At the r2SCAN level, ZnSc26N27 (space group Fm-3m) (element: Sc) shows a mean screening shift of Sc 2p3/2 of 1.48 eV.
According to r2SCAN, ZnSc9N10 (space group R3m, no. 160) (element: Sc) has a mean screening shift of Sc 2p3/2 of 1.53 eV.